Computed values

| crystal | symmetry | method | plasma frequency ω_p [eV] | √⟨v_F²⟩ [×10⁵ m/s] | ρ_0 × λ [×10⁻¹⁶ Ω m²] | ω_p,min [eV] | largest principal plasma frequency [eV] | figure of merit ρλ along the optimal transport axis [×10⁻¹⁶ Ω m²] |
|---|---|---|---|---|---|---|---|---|
| tetragonal BaNiAuGa2 | P4/nmm, No. 129 | r²SCAN | 4.39 | 5.43 | 14.6 | 2.87 | 4.97 | 11.4 |
| orthorhombic Sc3RuC3 | Cmcm, No. 63 | r²SCAN | 2.68 | 2.34 | 18.0 | 1.83 | 3.42 | 10.9 |
| tetragonal YFeNiP2 | I-4m2, No. 119 | r²SCAN | 4.16 | 5.27 | 15.5 | 3.93 | 4.60 | 12.9 |
| rhombohedral Y4NiRh2 | R-3m, No. 166 | r²SCAN | 3.99 | 5.42 | 17.1 | 3.85 | 4.06 | 16.7 |
| monoclinic La4NiRh | P21/m, No. 11 | r²SCAN | 3.09 | 3.11 | 17.3 | 2.66 | 3.51 | 13.8 |
| tetragonal Ba2Ag4AuZn3 | P-4m2, No. 115 | r²SCAN | 4.63 | 6.65 | 16.4 | 3.97 | 4.93 | 14.9 |
| monoclinic Y2RhGe | P21/m, No. 11 | r²SCAN | 2.64 | 3.14 | 23.9 | 2.22 | 3.08 | 17.0 |
| tetragonal Na3Tl5 | I4/mmm, No. 139 | r²SCAN | 6.07 | 9.12 | 12.8 | 4.87 | 6.59 | 11.3 |
| rhombohedral Ce6US12 | R-3, No. 148 | r2SCAN+rVV10 | 0.10 | 0.09 | 419 | 0.10 | 0.11 | 394 |
| rhombohedral Nd2Co15Ga2 | R-3m, No. 166 | r²SCAN | 3.10 | 2.71 | 18.4 | 2.93 | 3.41 | 17.3 |
| rhombohedral Y4Rh9Ge5 | R-3m, No. 166 | r²SCAN | 3.37 | 3.99 | 19.7 | 2.21 | 4.92 | 10.8 |
| orthorhombic NiAl2Si | Pnma, No. 62 | r²SCAN | 4.77 | 7.24 | 16.8 | 4.20 | 5.70 | 12.5 |
| monoclinic TiFe2Pd8 | C2/m, No. 12 | r²SCAN | 3.03 | 3.10 | 19.9 | 2.80 | 3.37 | 17.5 |
| rhombohedral CuAg4S2 | R-3m, No. 166 | r²SCAN | 3.47 | 4.80 | 20.8 | 3.27 | 3.83 | 17.0 |
| tetragonal ZrRh4Sn6 | I-42m, No. 121 | r²SCAN | 2.66 | 3.67 | 28.1 | 2.37 | 3.16 | 20.4 |
| monoclinic YMgAu6 | C2/m, No. 12 | r²SCAN | 5.88 | 8.74 | 12.9 | 5.37 | 6.19 | 11.6 |
| Sc3ZrAl4 | Pmma | r²SCAN | 2.59 | 2.92 | 22.9 | 2.09 | 3.02 | 16.6 |
| monoclinic LaZnIn4 | P21/m, No. 11 | r²SCAN | 4.79 | 7.19 | 16.5 | 4.64 | 5.00 | 15.0 |
| hexagonal Hf3Cu2In3 | P-62m, No. 189 | r²SCAN | 2.61 | 2.91 | 23.3 | 2.43 | 2.93 | 20.7 |
| orthorhombic SrYPt10 | Pmmm, No. 47 | r²SCAN | 4.96 | 5.07 | 10.9 | 4.32 | 5.95 | 7.41 |
| La2ZrZn | P4mm | r²SCAN | 3.19 | 3.44 | 18.1 | 1.70 | 3.71 | 13.6 |
| BaCa2Ag2 | P21/m | r²SCAN | 2.87 | 3.96 | 25.1 | 2.27 | 3.49 | 17.3 |
| tetragonal Sr2Ni3IrSn4 | P-4m2, No. 115 | r²SCAN | 4.14 | 5.57 | 16.5 | 3.02 | 4.60 | 12.9 |
| Sr3Au4Sb4 | Immm | r2SCAN+rVV10 | 3.34 | 6.41 | 33.0 | 1.49 | 4.29 | 20.2 |